DFT results

Ga2Al2TeSSe4 (space group No. 6) | PBEsol+D3(BJ) (remark: doubtful) | electron band mass: 0.41 mₑ
aluminum indium vanadium oxide (AlInV2O8) (space group No. 12) | DFT (PBEsol) | shear modulus (VRH average): 54.59 GPa | modulus of elasticity (Hill average): 137.8 GPa | highest zone-center phonon frequency of the computed cell: 965.5 cm⁻¹ | excess enthalpy over a mechanical mixture of Cmcm InVO4 and Cmcm AlVO4: -4.376 meV per atom | Poisson's ratio (Voigt–Reuss–Hill average): 0.263 | longitudinal acoustic velocity (polycrystalline average): 6.326 km s⁻¹
magnesium zinc telluride (Mg3Zn4Te7) (space group No. 160) | SevenNet-l3i5 (machine-learned potential) | lowest optical phonon frequency at Γ (imaginary shown as negative): 19.66 cm⁻¹
GaAl5SbAs5 (space group P3m1), -3% biaxial strain in the (0001) plane | WC | energy difference ΔE with respect to the unstrained lattice: 21.71 meV per atom | average in-plane stress (σ_xx + σ_yy)/2 (tensile > 0): -5.018 GPa
Sr2Ca2AsS2Cl (space group Imm2) | DFT (PBEsol) (remark: doubtful) | electron band mass: 0.39 mₑ
WAg5 (space group R32) | r2SCAN meta-GGA (remark: doubtful: the cells may be in different spin or electronic states, so their differences needn't come from the stated change) | average DOS within approximately ±0.2 eV of the Fermi level: 0.918 states/eV per atom | isotropically averaged Drude plasma energy: 2.694 eV | intraband plasma frequency ω_p (E ∥ ab): 2.352 eV | free-carrier plasma energy in the c direction: 3.273 eV | direction-averaged ρλ: 15.56 10⁻¹⁶ Ω m² | resistivity–mean free path product in the basal plane: 20.75 10⁻¹⁶ Ω m²
SiS (space group Cmc21), +3% biaxial strain in the (010) plane | rVV10 | atomic volume: 23.0 A^3/atom
TiSTe (space group No. 187) | r2SCAN+rVV10 | atomic volume: 23.1 A^3/atom